InGaZnO4 in the amorphous state, O atom (bonded to 4 In; 3.18 Å from the defect) at an O vacancy holding one H (charge -1; as H on metal; the missing O was bonded to 1 In and 2 Zn; nearest metals Zn at 1.9 Å, In at 2.2 Å, Zn at 2.4 Å, Ga at 3.0 Å and Zn at 3.5 Å)
functional: HSE06 on r2SCAN geometries
remark: such values missed their lab check; a learned potential made the glass; metals trap two of the electrons, and in HSE06 such forms are almost never as stable as charge +1
electric quadrupole coupling constant C_Q of the O-17 nucleus: 4.09 MHz